Cd1 Hg3 Te4 in P4̄3m, cubic, temperature: 300 by DFT (PBEsol) → share of the heat-carrying phonons' scattering that is by four-phonon collisions at 300 K by the Boltzmann equation in PBEsol 47.8 %, free path beyond which half of the heat is carried at 300 K by the Boltzmann equation in PBEsol 47.4 nm